Crystal, Symmetry, Case, Method, Remark, Result
gas-phase reaction Zr(N(CH3)2)4 + cyclo[OSiH2OSiH2] → Zr(OSiH2OSiH2N(CH3)2)(N(CH3)2)3, -, second reactant: a molecular model of a siloxane ring of two Si; surface modeled: silica, PBE0-D3(BJ)//ωB97X-D3(BJ), not checked against measurements, enthalpy of the singlet transition state for step 2 of 2 relative to the separated reactants at 298 K -124.2 kJ mol⁻¹
a-SiO2 with a surface OH coverage of 4.1 per nm², -, "reaction O-H* + Ru(acac)2(CO)2 → O-Ru(acac)(CO)2* + Hacac (Ru(acac)2(CO)2 = bis(acetylacetonato)dicarbonylruthenium), cell footprint 1.45 nm², gas pressure set to 10 Pa", transition-state theory on HSE06-D3(BJ)//r²SCAN+rVV10, "r2SCAN+rVV10 missed its lab check on sticking probabilities; an approximate top, which may be no true saddle; crowded by its periodic images; one patch of a glass that a learned potential made; the saddle may be that of another motion; the slab has a lower form", "Arrhenius activation energy at 250 °C, relative to the adsorbed state 0.93 eV; log10 k_fwd (k_fwd in s⁻¹, adsorbed reactant) at 250 °C 3.6; log10(k_rev/s⁻¹) at 250 °C 8.1; log10 of the one-way (forward) rate per site in s⁻¹ at 250 °C, with no reverse reaction -0.4"
prereaction complex for gas-phase formation of Co(SiH3)2(CO)2(NO) from Co(CO)2(NO) and Si2H6 by oxidative addition (OA), -, 2S+1 = 1, PBE0-D3(BJ)//ωB97X-D3(BJ), not checked against measurements; spin-contaminated, "H_rel (298 K, separated reactants as zero) -69.4 kJ mol⁻¹"
wurtzite GaN with Zn on 8.33% of the cation sites and O on 8.33% of the anion sites, -, "fully relaxed, single Ga44Zn4N44O4 SQS, single domain", DFT-LDA, not checked against measurements, "piezoelectric coefficient e33 0.84 C m⁻²; piezoelectric coefficient e31 -0.47 C m⁻²; piezoelectric coefficient e15 -0.32 C m⁻²; substrate-clamped piezoelectric coefficient (e31,f) -0.69 C m⁻²"
4H-SiC, P63mc, "B on C's site next to P on C's site, in its lowest form at each charge", r2SCAN meta-GGA, its two charges lie on unlike sites or axes; not checked against measurements, (0/+1) thermodynamic transition level above the valence band edge 0.24 eV; pressure coefficient of the (+1/0) charge transition level with respect to the valence band edge 4 meV/GPa; rate of change with pressure of EC − ET for the (+1/0) level -2 meV/GPa
a-Si3N4 with 4.3 NH2/nm² and 4.3 NH/nm², -, "reaction N-H* + RuCp2 → N-Ru(C5H5)* + CpH (RuCp2 = bis(cyclopentadienyl)ruthenium) at a full inhibitor layer of acetylacetone (enol) (bound by Hacac + NH2* → C5H7O2* + NH3; 3.4 per nm²), less one molecule per cell,, cell footprint 1.16 nm², gas pressure set to 10 Pa", transition-state theory on r²SCAN+rVV10, not checked against measurements; its edge-sharing tetrahedra may be unusually reactive; one patch of a glass that a learned potential made; the slab has a lower form; with estimated vibrations, "Arrhenius activation energy at 250 °C, relative to the adsorbed state 3.56 eV; log10(A / s⁻¹) for the reaction from the adsorbed state at 250 °C 11.8; log10 k_fwd (k_fwd in s⁻¹, adsorbed reactant) at 250 °C -22.5; log10(k_rev/s⁻¹) at 250 °C 8.8; log10 of the probability of reaction per gas-surface collision at 250 °C -32.8"
product-side complex on the gas-phase ligand-exchange pathway from HfF4 + Si2H6 to HfHF3 + SiH3SiH2F, -, 2S+1 = 1, ωB97X-D3(BJ), -, "S − ΣS(free reactants) at 298 K, 1 bar -135.2 J/(mol K); sum of Hirshfeld atomic charges Σq over the fragment from reactant 1 -0.10 e"
gaseous CdI, -, -, PBE0-D3(BJ), -, "dipole moment μ 3.02 D; E_HOMO -6.23 eV; calculated HOMO/LUMO gap, ΔEH-L 2.50 eV; zero point energy 1.0 kJ mol⁻¹; standard molar entropy S°_m(298 K) 273 J/(mol K); harmonic vibrational frequency of the most intense IR band 172 cm-1"
decomposition of adsorbed SiH2SiH2 to 2 SiH2* on tetragonal WSi2(112) terminated by Si, -, -, rev-vdW-DF2, -, "dTS(Si–Si) of the breaking bond 3.07 angstrom; abs(ν_imag) at the TS, rigid slab 145 cm-1; net atomic Bader charges summed over the adsorbate in the transition state 0.07 e; ZPE correction to the forward barrier -0.05 eV"
am-InGaZnO4, -, "O atom (bonded to 1 In, 1 Ga and 1 Zn; to 1 In, 1 Ga and 2 Zn without the defect; 2.40 Å from the defect) at an O vacancy holding two H (charge 0; as two H on metals; the missing O was bonded to 1 In, 1 Ga and 1 Zn; nearest metals Ga at 1.9 Å, Zn at 2.3 Å, In at 2.5 Å, Ga at 2.8 Å and Ga at 3.1 Å)", r2SCAN meta-GGA, such values missed their lab check; a learned potential made the glass; includes a lasting rearrangement of the glass, C_Q(¹⁷O) 5.31 MHz; ηQ 0.20
"clean (010)-oriented NiSi surface (Pnma convention, b shorter than a and c)", -, "Cl atom (bonded to Si of the surface) of reacted SiMe3Cl (split into C3H9Si (on Si) and Cl (on Si)), at a coverage of 0.89/nm²", PBEsol ΔSCF on r²SCAN+rVV10 geometries, "not checked against measurements; the thin slab distorts; the surface is metastable, as it has a lower form; other products may be lower", "core-level Cl 2p3/2 binding-energy shift (relative to Cl bonded to Si in gaseous SiMe3Cl, after adding the adsorbate-free surface's work function) -1.89 eV"
elementary step Al(N(CH3)2)2* + RhCl(PF3)2* → Al(N(CH3)2)2Cl* + Rh(PF3)2* on RhAl(110) with mixed Al/Rh termination, -, -, harmonic transition-state theory on rev-vdW-DF2, "this method missed its lab check on barriers; only an estimate, as no saddle converged; further bonds break past the saddle", log10 of the forward rate constant in site⁻¹ s⁻¹ at 200 °C and unit coverages 0.7; log10 of the forward rate constant in site⁻¹ s⁻¹ at 300 °C and unit coverages 2.9; log10 of the forward rate constant in site⁻¹ s⁻¹ at 400 °C and unit coverages 4.4; log10 of the reverse reaction rate per site in s⁻¹ at unit coverages and 300 °C -5.4
bare monoclinic HfO2(-111), -, "ordered monolayer of the thiol C6H5F9S (R-SH → RS* + H*, R = 1H,1H,2H,2H-perfluorohexyl, H* on a surface anion), 2.29 molecules per nm², 1 per cell", BEEF-vdW on rev-vdW-DF2 geometries, this kind of calculation missed its lab check; such changes were mostly too negative, "work function change upon coating (vacuum level shift, no band bending) -0.46 eV"
wurtzite GaN with Gd on 41.7% of the cation sites, -, "stress-free, one quasi-random Ga28Gd20N48 cell", DFT-LDA, not checked against measurements, thickness-mode electromechanical coupling coefficient kt² 10.0 %
gas-phase ion-pair formation e⁻ + HNEt2 → CH3CH2NHCH2CH2⁺ (rearranged) + H⁻ + e⁻, -, parent molecule: diethylamine, ωB97M-V//ωB97X-D3(BJ), not checked against measurements, thermodynamic energy threshold E_thr at 0 K 8.26 eV
"hydroxylated monoclinic ZrO2(-111), with 4.5 bridging OH per nm²", -, "surface Zr atom (bonded to 6 O, and to O of the adsorbate; 1.7 Å below the adsorbate-free surface's top heavy atom) beside reacted CF3COOH (split into C2F3O2 (on Zr) and H (on O)), coverage 0.75 per nm²", r²SCAN ΔSCF on r²SCAN+rVV10 geometries, "its lab check passed, but had no case like this; its calibration, in a metal, may not carry over; other products may be lower; less sure for a transition metal in a compound", Zr 3d5/2 XPS binding energy referred to the vacuum level of the surface before adsorption and calibrated to a single measured peak 186.31 eV